Simulation summary

amorphous In2O3, O atom (bonded to 4 In at 2.10 to 2.34 Å) (the higher in coupling of 2 such), defect-free, quenched sample 6 | HSE06 on r2SCAN geometries (remark: such values missed their lab check; a learned potential made the glass) | quadrupole coupling C_Q of ¹⁷O: 2.37 MHz
monoclinic Ga2O3, Bi dopant on a Ga site, on the Ga site with 6 O neighbours at a mean 2.00 Å, net spin 1 μB at charge +1 and 0 μB at charge 0 | HISS + one-dimensional multiphonon theory with HSE06 coupling (remark: the host also self-traps holes; such values missed their lab check badly, and real capture can be far faster) | direct multiphonon capture cross-section at 300 K (hole capture at charge 0): 6.8e-23 cm²
Hf segregant at the Ta-terminated Cu(111)/WC-type TaN(0001) coincidence interface, substituting for Cu 1.1 Å from the interface plane, one solute atom per 0.66 nm², matched at 4:3 surface cells, rotated by 30°, TaN strained by -0.6% and -0.6% | r2SCAN (remark: not checked against measurements; an idealized interface, with no sites tried inside the TaN) | segregation energy from a substitutional site in bulk Cu (negative if bound): 0.26 eV
pristine (10-10) face of GaN, ordered monolayer of the carboxylic acid C12H24O2 (R-COOH → RCOO* + H*, R = undecyl, H* on a surface anion), 4.06 molecules per nm², 2 per cell | rev-vdW-DF2 (remark: this kind of calculation missed its lab check; such changes were mostly too negative) | change in work function on coating (the step in the vacuum level, with no band bending): -0.84 eV
MgZnO2 in Pmc21, interstitial Al, an ordered alloy | r2SCAN with HSE06 band edges (remark: a lower state may be missing; an unsure finite-size correction; the host's gap may be too narrow; the carriers probably lie mostly on the host's atoms) | transition level above valence band (+3/+1): 3.09 eV | transition level below conduction band (+3/+1): 0.78 eV
t-Hf0.5Zr0.5O2 (112) slab in vacuum (P42/nmc, 8 cation layers), indexed on a 3.6 × 3.6 × 5.2 Å cell, Hf and Zr in alternate planes, with 1 HCl taken up on each face per 37 Å² cell | r2SCAN+rVV10 (remark: not checked against measurements; it may have no barrier to the lower form; sensitive to the arrangement of H; only metastable) | mean cation Bader charge in cation layer 7 (counted from the face with the higher vacuum level): 2.65 e | mean cation Bader charge in cation layer 8 (counted from the face with the higher vacuum level): 2.62 e
hydroxylated monoclinic HfO2 (-111) facet with 2.3 terminal OH and 2.3 μ-OH groups per nm², W atom (in C8H19N2OW; bonded to 2 N and O, and to 2 O of the surface) of the adsorbed product of the step O-W(NtBu)2(NMe2)* + H2O → O-W(NtBu)2(OH)* + HNMe2 (earlier: W(NtBu)2(NMe2)2 binds at O-H and loses NMe2 as HNMe2), coverage 0.76 per nm² | r2SCAN+rVV10 (remark: the product may have lower forms) | shortest bond length W-N: 1.75 Å | longest bond length W-N: 1.88 Å | bond length W-O: 2.00 Å | shortest bond length W-O (to the surface): 1.85 Å | longest bond length W-O (to the surface): 2.12 Å | height above the adsorbate-free surface's top heavy atom: 0.7 Å
gas-phase conversion of MoCl4 to Mo(PH2)Cl3 via protonolysis by PH3 with release of HCl | transition-state theory with Eckart tunneling on r2SCAN-D4//ωB97X-D3(BJ) (remark: the same calculation in ωB97M-V missed its lab check on rates) | log10 of the rate constant in cm³ molecule⁻¹ s⁻¹ (100 °C, high-pressure limit): -23.7 | log10 of the rate constant in cm³ molecule⁻¹ s⁻¹ (200 °C, high-pressure limit): -21.4 | log10 of the rate constant in cm³ molecule⁻¹ s⁻¹ (300 °C, high-pressure limit): -19.9 | log10 of the rate constant in cm³ molecule⁻¹ s⁻¹ (400 °C, high-pressure limit): -18.8
MoI4(a) → MoI3(a) + I(a) on the Si-terminated (110) face of Mo5Si3 | r2SCAN+rVV10//rev-vdW-DF2 (remark: the same calculation in rev-vdW-DF2 missed its lab check; it probably has a faster way to split; only an estimate, as no saddle converged) | activation barrier from the adsorbed reactant: 0.21 eV | energy of the transition state relative to the gas-phase reactant: -3.29 eV
CH4 on fluorinated cubic bixbyite Y2O3(111) at 9.3 F nm⁻², coverage 0.52 per nm², intact | r2SCAN+rVV10 (remark: one of several forms of this termination) | deformation energy of the surface: 0.01 eV | deformation energy of the adsorbate: 0.01 eV | interaction energy of the deformed adsorbate and surface: -0.23 eV | nonlocal dispersion term of the adsorption energy: -0.10 eV | zero-point energy change on adsorption: 0.04 eV | highest harmonic wavenumber of the adsorbate: 3164 cm-1
amorphous In-Ga-Zn-O (In:Ga:Zn = 4:1:1), In atom (neighbours O at 2.07, 2.11, 2.12 and 2.29 Å; H at 2.40 Å; nearest metal Zn at 2.90 Å; 1.94 Å from the defect) at an O vacancy with one H 3.5 Å away (charge 0; as H on metal; the missing O was bonded to 2 In, 1 Ga and 1 Zn; the metals nearest to the vacant site are Zn at 1.9 Å, In at 1.9 Å, Zn at 2.7 Å, In at 2.7 Å and In at 3.5 Å) | r2SCAN (remark: not checked against measurements; a learned potential made the glass; it may ionize in a larger cell; this method's Ga and In couplings were 30 to 70% too small in two measured radicals; the isotropic part lacks core polarization; this form is never the stable one in HSE06) | isotropic ¹¹⁵In hyperfine coupling: 1502 MHz | principal ¹¹⁵In hyperfine value (smallest in size): 1450 MHz | principal ¹¹⁵In hyperfine value (middle in size): 1452 MHz | principal ¹¹⁵In hyperfine value (largest in size): 1604 MHz
alpha-cristobalite SiO2 (101) surface carrying 4.9 × 10¹⁴ single silanols/cm², band of the skeletal bend at CH bonded to two C and Ir (mixed with the skeletal bend at Ir bonded to four C and two O; the higher in wavenumber of 2 such; one mode per cell) at the reacting site after the step O-H* + Ir(EtCp)(cod) → O-Ir(cod)* + EtCpH (cod = 1,5-cyclooctadiene), 1.6 nm² cell | PBEsol (remark: not checked against measurements; another conformer than in r2SCAN+rVV10; the product may have lower forms; rough, from few k-points) | infrared intensity (per cell, summed over both in-plane directions): 8.6 km/mol
h-BN in P63/mmc, C on N's site next to a vacancy of N, at the measured lattice, charge +1, spin 1/2, about Cs symmetry, nucleus: N with 3 B at 1.41 to 1.47 Å, 2.48 Å from the atom with the most spin | PBEsol on HSE06 geometries | isotropic ¹⁴N hyperfine coupling a: 0.85 MHz | axial ¹⁴N hyperfine coupling b (A∥ = a + 2b): 2.64 MHz | quadrupole coupling eQVzz/h of ¹⁴N: -0.82 MHz | net spin on the atom (in its Voronoi cell): 0.050 electrons
Ti2AlC in P63/mmc, F trapped at a vacancy of C | r2SCAN+rVV10 on rescaled r2SCAN geometries (remark: not checked against measurements) | log10 of the vacancies per host atom needed to trap half of the F (100 °C): -19.6 | log10 of the vacancies per host atom needed to trap half of the F (400 °C): -10.9 | log10 of the vacancies per host atom needed to trap half of the F (800 °C): -6.8
an O vacancy near the interface of Al2O3 on As-terminated In0.5Ga0.5As(001), 1.8 Å into the amorphous Al2O3 from interface 1, the upper As-terminated (001) face of In0.5Ga0.5As against Al2O3, at a site bonded to 4 Al | HISS (remark: one site in one model; the carrier is trapped on other atoms nearby; the same calculation in HSE06 missed its lab check) | effective correlation energy U (charge 0): 1.64 eV
N_Si near the SiO2/Si(001) interface, 1.4 Å into the Si from interface 2, at a site bonded to 4 Si | r2SCAN (remark: one site in one model; the same calculation in HSE06 missed its lab check) | effective correlation energy U (charge 0): 0.77 eV
3C-SiC in F-43m, Ir on Si's site, 3C polytype, charge 0, spin 1/2, about Cs symmetry, nucleus: Ir with 4 C at 1.99 to 2.00 Å, part of the defect and with the most spin | HSE06 (remark: probably depends on the cell's size) | net spin on the atom (in its Voronoi cell): 0.263 electrons | net s spin on the atom (in its PAW sphere): 0.010 electrons | net p spin on the atom (in its PAW sphere): 0.018 electrons | net d spin on the atom (in its PAW sphere): 0.167 electrons
diamond-cubic Ge in Fd-3m, C on Ge's site next to Sn on Ge's site, in its lowest form at each charge | HSE06 | lowest principal value of the elastic dipole (positive if it expands the crystal) (charge 0): -8.3 eV | middle principal value of the elastic dipole (positive if it expands the crystal) (charge 0): -8.3 eV | highest principal value of the elastic dipole (positive if it expands the crystal) (charge 0): -7.1 eV
zinc-blende AlAs in F-43m, C on As's site next to interstitial H, charge 0, C3v symmetry, local vibrational mode: the 9th highest of 9, 2-fold degenerate, in a phonon gap | r2SCAN (remark: its lab check passed, but had no case like this) | harmonic wavenumber: 248 cm-1 | harmonic wavenumber (D in place of the defect's H): 244 cm-1 | harmonic wavenumber (¹³C in place of ¹²C at the defect's C): 246 cm-1
amorphous Al2O3 with 7.2 F/nm², ligand transfer F* + HCOOH → HCOO* + HF, which hands HCOO to a top Al atom (originally bonded to 2 O and 2 F), 1.11 nm² cell | rev-vdW-DF2//r2SCAN+rVV10 (remark: r2SCAN+rVV10 missed its lab check on barriers; no saddle was found; one patch of a glass that a learned potential made; the barrier may be largely the molecule's release from another site; the ligand ends on another atom; the surface is metastable, as it has a lower form) | activation barrier (from the adsorbed state): 1.06 eV
wurtzite AlN in P63mc, Ta on Al's site, charge +1, 1 unpaired electron | PBEsol (remark: from a small supercell, whose images affect the defect strongly; the force constants are rough; sensitive to a small gap between the defect's levels) | stretching force constant between Ta and N (the 2 nearest N): 13.8 eV/Å² | stretching force constant between Ta and N (the 3rd nearest N): 14.6 eV/Å² | stretching force constant between Ta and N (the 4th nearest N): 10.8 eV/Å²
beta-Si3N4, vanadium dopant on a Si site, charge -2, spin 3/2, about Cs symmetry, nucleus: N with 2 Si at 1.63 to 1.65 Å and 1 V at 1.98 Å, 1.98 Å from the atom with the most spin, mean of 2 alike | HSE06 | principal ¹⁴N hyperfine value (smallest in size): -2.63 MHz | principal ¹⁴N hyperfine value (middle in size): -3.24 MHz | principal ¹⁴N hyperfine value (largest in size): -3.76 MHz | core-polarization part of the isotropic ¹⁴N hyperfine coupling: 0.01 MHz
shorted metal-ferroelectric-metal structure of Pca2_1 ZrO2(001) with Mo(110) as top and bottom electrodes, 8 cation planes thick, bcc Mo strained to fit the film, abrupt single-domain model, polarization counted from cubic fluorite, with 1/2 N added for each outermost cation at its top interface, polarized toward the top interface, planes counted from the interface that the polarization points away from | r2SCAN+rVV10 (remark: not checked against measurements) | density of states at the Fermi level in cation plane 1: 0.099 per eV per cation | density of states at the Fermi level in cation plane 2: 0.0065 per eV per cation | density of states at the Fermi level in cation plane 3: 0.00037 per eV per cation | density of states at the Fermi level in cation plane 4: 4.6e-05 per eV per cation | density of states at the Fermi level in cation plane 5: 8.4e-05 per eV per cation | density of states at the Fermi level in cation plane 6: 0.0011 per eV per cation
amorphous In-Ga-Zn-O (In:Ga:Zn = 3:2:1), O atom (neighbours In at 2.23 Å (which has 5 O), In at 2.24 Å (6 O), In at 2.28 Å (6 O), In at 2.33 Å (5 O)), defect-free, quenched sample 1, 1 eV broadening, energy scale calibrated to ZnO's measured peak | LAK with a full core hole on r2SCAN geometries (remark: such values missed their lab check; a learned potential made the glass) | onset of the O K-edge absorption (where the cross-section reaches 0.25 Mb): 530.89 eV | centroid of the O K-edge absorption (over 528 to 548 eV): 537.75 eV | peak energy of the O K-edge absorption (1st of 3 peaks): 532.6 eV | peak energy of the O K-edge absorption (2nd of 3 peaks): 537.5 eV | peak energy of the O K-edge absorption (3rd of 3 peaks): 544.4 eV